Computed values

We ran DFT (r2SCAN) on praseodymium orthotantalate (PrTaO4) (P2_1/c) and found that its single-axis rms displacement u_rms (Pr, 0 K) is 0.033 Å, its single-axis rms displacement u_rms (Ta, 0 K) is 0.028 Å and its single-axis rms displacement u_rms (O, 0 K) is 0.056 Å.
When SrP3 (C2/m) is calculated with DFT (r2SCAN), the single-axis rms displacement u_rms (Sr, 0 K) is 0.045 Å and the single-axis rms displacement u_rms (P, 0 K) is 0.052 Å.
When MgNiTi2O6 (R3) is calculated with r²SCAN+U, the single-axis rms displacement u_rms (Mg, 0 K) is 0.050 Å, the single-axis rms displacement u_rms (Ni, 0 K) is 0.039 Å, the single-axis rms displacement u_rms (Ti, 0 K) is 0.038 Å and the single-axis rms displacement u_rms (O, 0 K) is 0.052 Å.
We ran DFT (r2SCAN) on NaPrTiO4 (P4/nmm) and found that its single-axis rms displacement u_rms (Na, 0 K) is 0.075 Å, its single-axis rms displacement u_rms (Pr, 0 K) is 0.032 Å, its single-axis rms displacement u_rms (Ti, 0 K) is 0.038 Å and its single-axis rms displacement u_rms (O, 0 K) is 0.061 Å.
We ran r²SCAN+rVV10 on Ba3SiS5 (Pnma) and found that its single-axis rms displacement u_rms (Ba, 0 K) is 0.041 Å, its single-axis rms displacement u_rms (Si, 0 K) is 0.047 Å and its single-axis rms displacement u_rms (S, 0 K) is 0.057 Å.
When YPaSe4 (C2/m) is calculated with r²SCAN+rVV10, the single-axis rms displacement u_rms (Y, 0 K) is 0.044 Å, the single-axis rms displacement u_rms (Pa, 0 K) is 0.032 Å and the single-axis rms displacement u_rms (Se, 0 K) is 0.044 Å.
We ran DFT (r2SCAN) on η-carbide W6Co6C and found that its single-axis rms displacement u_rms (W, 0 K) is 0.028 Å, its single-axis rms displacement u_rms (Co, 0 K) is 0.038 Å and its single-axis rms displacement u_rms (C, 0 K) is 0.049 Å.
When NdNiAl (P-62m) is calculated with DFT (r2SCAN), the single-axis rms displacement u_rms (Nd, 0 K) is 0.036 Å, the single-axis rms displacement u_rms (Ni, 0 K) is 0.049 Å and the single-axis rms displacement u_rms (Al, 0 K) is 0.054 Å.
When thulium pentaphosphide (TmP5) (P2_1/m) is calculated with DFT (r2SCAN), the single-axis rms displacement u_rms (Tm, 0 K) is 0.033 Å and the single-axis rms displacement u_rms (P, 0 K) is 0.048 Å.
We ran DFT (r2SCAN) on Hf2N2S (P6_3/mmc) and found that its single-axis rms displacement u_rms (Hf, 0 K) is 0.027 Å, its single-axis rms displacement u_rms (N, 0 K) is 0.049 Å and its single-axis rms displacement u_rms (S, 0 K) is 0.046 Å.
We ran DFT (r2SCAN) on ZnSiAsP (Cc) and found that its single-axis rms displacement u_rms (Zn, 0 K) is 0.046 Å, its single-axis rms displacement u_rms (Si, 0 K) is 0.047 Å, its single-axis rms displacement u_rms (As, 0 K) is 0.040 Å and its single-axis rms displacement u_rms (P, 0 K) is 0.047 Å.
When Heusler Co2FeSi is calculated with DFT (r2SCAN), the single-axis rms displacement u_rms (Co, 0 K) is 0.037 Å, the single-axis rms displacement u_rms (Fe, 0 K) is 0.037 Å and the single-axis rms displacement u_rms (Si, 0 K) is 0.045 Å.
When YIrSi (Pnma) is calculated with DFT (r2SCAN), the single-axis rms displacement u_rms (Y, 0 K) is 0.037 Å, the single-axis rms displacement u_rms (Ir, 0 K) is 0.030 Å and the single-axis rms displacement u_rms (Si, 0 K) is 0.047 Å.
We ran r²SCAN+rVV10 on MgInGaSe4 (I-4) and found that its single-axis rms displacement u_rms (Mg, 0 K) is 0.061 Å, its single-axis rms displacement u_rms (In, 0 K) is 0.042 Å, its single-axis rms displacement u_rms (Ga, 0 K) is 0.045 Å and its single-axis rms displacement u_rms (Se, 0 K) is 0.045 Å.
We ran r²SCAN+rVV10 on YInS3 (P2_1/m) and found that its single-axis rms displacement u_rms (Y, 0 K) is 0.042 Å, its single-axis rms displacement u_rms (In, 0 K) is 0.044 Å and its single-axis rms displacement u_rms (S, 0 K) is 0.056 Å.
We ran DFT (r2SCAN) on Y2O2(SeO4) (I4_1/acd) and found that its single-axis rms displacement u_rms (Y, 0 K) is 0.035 Å, its single-axis rms displacement u_rms (Se, 0 K) is 0.034 Å and its single-axis rms displacement u_rms (O, 0 K) is 0.057 Å.
When CoGeTe3 (R-3) is calculated with r²SCAN+rVV10, the single-axis rms displacement u_rms (Co, 0 K) is 0.041 Å, the single-axis rms displacement u_rms (Ge, 0 K) is 0.045 Å and the single-axis rms displacement u_rms (Te, 0 K) is 0.038 Å.
When Mn3GeC (I4/mcm) is calculated with DFT (r2SCAN), the single-axis rms displacement u_rms (Mn, 0 K) is 0.040 Å, the single-axis rms displacement u_rms (Ge, 0 K) is 0.039 Å and the single-axis rms displacement u_rms (C, 0 K) is 0.054 Å.
When Rb2PbThSe4 (P2/m) is calculated with r²SCAN+rVV10, the single-axis rms displacement u_rms (Rb, 0 K) is 0.053 Å, the single-axis rms displacement u_rms (Pb, 0 K) is 0.040 Å, the single-axis rms displacement u_rms (Th, 0 K) is 0.032 Å and the single-axis rms displacement u_rms (Se, 0 K) is 0.045 Å.
We ran DFT (r2SCAN) on RbZn4P3 (P4/mmm) and found that its single-axis rms displacement u_rms (Rb, 0 K) is 0.056 Å, its single-axis rms displacement u_rms (Zn, 0 K) is 0.051 Å and its single-axis rms displacement u_rms (P, 0 K) is 0.052 Å.
We ran r²SCAN+U on Fe3Ge2O8 (P2_1/c) and found that its single-axis rms displacement u_rms (Fe, 0 K) is 0.040 Å, its single-axis rms displacement u_rms (Ge, 0 K) is 0.034 Å and its single-axis rms displacement u_rms (O, 0 K) is 0.055 Å.
When C14 zirconium dialuminide is calculated with DFT (r2SCAN), the single-axis rms displacement u_rms (Zr, 0 K) is 0.034 Å and the single-axis rms displacement u_rms (Al, 0 K) is 0.050 Å.
We ran DFT (r2SCAN) on La2ScCrS6 (P2_1/c) and found that its single-axis rms displacement u_rms (La, 0 K) is 0.038 Å, its single-axis rms displacement u_rms (Sc, 0 K) is 0.046 Å, its single-axis rms displacement u_rms (Cr, 0 K) is 0.042 Å and its single-axis rms displacement u_rms (S, 0 K) is 0.052 Å.
When RhPSe (P2_13) is calculated with DFT (r2SCAN), the single-axis rms displacement u_rms (Rh, 0 K) is 0.030 Å, the single-axis rms displacement u_rms (P, 0 K) is 0.042 Å and the single-axis rms displacement u_rms (Se, 0 K) is 0.034 Å.
When lithium zinc phosphate (LiZnPO4) (Pna2_1) is calculated with DFT (r2SCAN), the single-axis rms displacement u_rms (Li, 0 K) is 0.081 Å, the single-axis rms displacement u_rms (Zn, 0 K) is 0.044 Å, the single-axis rms displacement u_rms (P, 0 K) is 0.042 Å and the single-axis rms displacement u_rms (O, 0 K) is 0.059 Å.
We ran r²SCAN+rVV10 on BaSm2S4 (Pnma) and found that its single-axis rms displacement u_rms (Ba, 0 K) is 0.039 Å, its single-axis rms displacement u_rms (Sm, 0 K) is 0.036 Å and its single-axis rms displacement u_rms (S, 0 K) is 0.052 Å.
When Mg3Ti2Al18 (Fd-3m) is calculated with DFT (r2SCAN), the single-axis rms displacement u_rms (Mg, 0 K) is 0.067 Å, the single-axis rms displacement u_rms (Ti, 0 K) is 0.037 Å and the single-axis rms displacement u_rms (Al, 0 K) is 0.055 Å.
We ran r²SCAN+U on Ca3Cr2Ti3O12 (Ia-3d) and found that its single-axis rms displacement u_rms (Ca, 0 K) is 0.048 Å, its single-axis rms displacement u_rms (Cr, 0 K) is 0.037 Å, its single-axis rms displacement u_rms (Ti, 0 K) is 0.038 Å and its single-axis rms displacement u_rms (O, 0 K) is 0.056 Å.
We ran DFT (r2SCAN) on cesium nickel ferrocyanide (Cs2NiFe(CN)6) (Fm-3m) and found that its single-axis rms displacement u_rms (Cs, 0 K) is 0.055 Å, its single-axis rms displacement u_rms (Ni, 0 K) is 0.043 Å, its single-axis rms displacement u_rms (Fe, 0 K) is 0.039 Å, its single-axis rms displacement u_rms (C, 0 K) is 0.062 Å and its single-axis rms displacement u_rms (N, 0 K) is 0.073 Å.
When Pr2Tl (Pmmn) is calculated with DFT (r2SCAN), the single-axis rms displacement u_rms (Pr, 0 K) is 0.043 Å and the single-axis rms displacement u_rms (Tl, 0 K) is 0.038 Å.
We ran DFT (r2SCAN) on YCu7O12 (Im-3) and found that its single-axis rms displacement u_rms (Y, 0 K) is 0.038 Å, its single-axis rms displacement u_rms (Cu, 0 K) is 0.035 Å and its single-axis rms displacement u_rms (O, 0 K) is 0.053 Å.
When WRu3 (P-6m2) is calculated with DFT (r2SCAN), the single-axis rms displacement u_rms (W, 0 K) is 0.028 Å and the single-axis rms displacement u_rms (Ru, 0 K) is 0.032 Å.